Calculated properties

r²SCAN+rVV10 gives the ligand transfer Cl* + Hhfac → hfac* + HCl, which hands hfac to the added Co atom (originally bonded to 4 Cl) on CoCl2(10-14) with a single CoCl2 unit added (surface unit cell of 1.49 nm²) a bond distance of the new O–Co bond in the final state of 1.94 Å.